Calculated properties

Formula, Symmetry, Functional, Result
NPZr₃, "Cmcm, #63", r2SCAN, hyperbolic spectral bandwidth Δ(ħω) 0.00 eV; mean imaginary dielectric constant ε₂ due to interband transitions at wavelengths of 800 to 2500 nm 38
Nb2Co2Au, P4/mbm, r2SCAN, bulk modulus B0 193 GPa
Pd₃RhSn₄Sr₂, "P4̄m2, #115", r2SCAN, theoretical electronic band gap 0.00 eV
Cs₃H₇Os, "Fmm2, #42", r2SCAN, "effective mass of holes in the b direction 9.9 mₑ; m*h,a 15 mₑ; mh* along c 17 mₑ"
CdCs₂O₆Se₂, "R3̄m, #166", r2SCAN, O 2p orbital occupancy per atom 5.0; DOS-weighted average of E − E_VBM over occupied O 2p states -2.06 eV
CLa₈S₃Se₄, "R3̄m, #166", r²SCAN+rVV10, volume per atom 26.2 Å³/atom
Br₆I₂MnNa₆, "Fm3̄m, #225", r²SCAN+U+rVV10, nearest-neighbour bond length d(Mn–Br) 2.74 Å; nearest-neighbour bond length d(Na–I) 3.02 Å
CsCr(PO4)2, C2/m, r2SCAN, magnetic Curie temperature 165 K; magnetic transition temperature from mean-field theory (MFT) 325 K; θCW 325 K; spin-wave bandwidth 253 meV
MgPdPt₄, "P2₁/m, #11", r2SCAN, "ħω_p (intraband, unscreened) 4.38 eV; lowest of the three principal unscreened plasma energies 3.53 eV; Q_LSP (−ε′/ε″) at 633 nm 0.80; percentage of solar radiation absorbed by an opaque slab 27 %; T_lum (film thickness 10 nm) 24 %; hyperbolic spectral bandwidth Δ(ħω) 0.00 eV"
Cr₃F₁₂MnTl₂, "R3̄m, #166", HSE06, theoretical electronic band gap 0.00 eV
Li2Ba6Pb3(P4O13)2(P2O7)2, P-1, r2SCAN, conduction-band effective mass at 14° from [110] 1.1 mₑ; conduction-band effective mass at 17° from [11̄0] 1.4 mₑ; electron effective mass perpendicular to the ab plane 26 mₑ
Pd₃PtSi₄, "Pm, #6", r2SCAN, colour parameter L* 73; a* 0.00; b* (CIELAB color) -4; chroma C* 4
Ca₃Sb₄, "Fdd2, #43", r²SCAN+rVV10, ΔHf -0.91 eV/atom
Cl₂CuFK, "I4/mcm, #140", r²SCAN+U, antiferromagnetic ordering temperature 135 K; magnetic transition temperature from mean-field theory (MFT) 319 K; θCW -291 K; spin-wave bandwidth 172 meV; maximum spin-wave velocity 88 km s⁻¹; minimum spin-wave velocity 31 km s⁻¹
Ba2CdSi2O7, P-421m, r2SCAN, principal EFG component Vzz at the Ba site -9.02 ×10²¹ V/m²; EFG asymmetry parameter η at the Ba site 0.01; abs(CQ) for Ba 51.5 MHz; highest zero-field quadrupole resonance frequency of the Ba nuclei 25.7 MHz; principal EFG component Vzz at the Cd site 10.1 ×10²¹ V/m²; EFG asymmetry parameter η at the Cd site 0.00
CoTa₂Ti₂, "I4/mmm, #139", r2SCAN, "ħω_p (intraband, unscreened) 4.91 eV; lowest of the three principal unscreened plasma energies 2.08 eV; energy of the lowest-lying plasmon 19.75 eV; Q_LSP (−ε′/ε″) at 633 nm 0.18; percentage of solar radiation absorbed by an opaque slab 37 %; T_lum (film thickness 10 nm) 23 %"